DFT results

Mg substituting for Cu at the Σ5 (310)[001] symmetric tilt grain boundary in θ-CuAl2, boundary loaded with 1.1 solute atoms per nm² | RPBE (remark: not checked against measurements; may include another fault beside the boundary) | minimum E_seg with respect to an equivalent bulk CuAl2 site (negative if bound) -0.21 eV